Simulation summary

Compound, Symmetry, Case, Theory, Remark, Result
Sr-terminated SrSnO3(010) (orthorhombic perovskite type) with a Ru(0001) overlayer, -, -, r2SCAN+rVV10 with HSE06 band edges, -, electron barrier 0.516 eV
"Zn0.5Cd0.5Se/Zn0.5625Cd0.3125Mg0.125S0.3125Se0.4375Te0.25 heterojunction, pseudomorphic on InP(001)", -, -, HSE06 + spin-orbit coupling, -, electron barrier from the first layer into the second 0.302 eV; hole barrier from the first layer into the second -0.206 eV; calculated first layer's gap 1.75 eV; calculated second layer's gap 1.85 eV
MnCo, Pm-3m, (210) surface plane, r²SCAN, -, surface energy 2.4 J/m²
cubic TiN(100)/α-Mg3Sb2(0001) interface, -, -, r2SCAN+rVV10 with HSE06 band edges, this method failed a lab check: a barrier's change between two metals on one substrate, electron barrier -0.0789 eV; hole barrier 0.596 eV
chalcopyrite BeSiAs2, I-42d, (110) surface plane, r²SCAN, -, surface energy 1.0 J/m²
monolayer TiS3 on Pt3Sn(111), -, -, r2SCAN+rVV10, the sheet didn't stay whole, unrelaxed work of separation 1.51 J/m²; spacing 2.47 Å; work function of the contact 5.20 eV; change of vacuum level on adding the sheet -0.285 eV
antifluorite Ir2P(110)/cubic MgAl2O4(110) junction, -, -, r2SCAN+rVV10, this method failed a lab check: work of separation, work of separation 1.57 J/m²
Pt on BeTe(001), -, -, r2SCAN with HSE06 band edges, this method failed a lab check: a barrier's change between two contacts on one III–V crystal; this method failed a lab check: a barrier's change between two nitrides or other such compounds on Si or Ge, electron barrier 2.10 eV; hole barrier 0.305 eV
"tetragonal InGaP2(112) [zincblende (110)] grown on cubic Si(110), fit 2", -, -, r2SCAN+rVV10 with HSE06 band edges, -, valence offset (film less substrate) -0.191 eV; conduction offset (film less substrate) 0.474 eV
hexagonal MoS2(0001)/rhombohedral Ba2BiSbO6(0001) junction, -, -, r2SCAN+rVV10, -, work of separation 0.296 J/m²; shortest distance across 3.20 Å; interface dipole 0.905 eV
monoclinic Ga2Se3(010)/tetragonal BaSrTi2O6(100) [perovskite (110)] junction, -, -, r2SCAN+rVV10, -, work of separation 0.739 J/m²; shortest distance across 1.89 Å; interface dipole 1.68 eV
orthorhombic CaH2(011)/cubic GaAs(110) junction, -, -, r2SCAN+rVV10, -, work of separation 1.04 J/m²; shortest distance across 1.67 Å; interface dipole -1.65 eV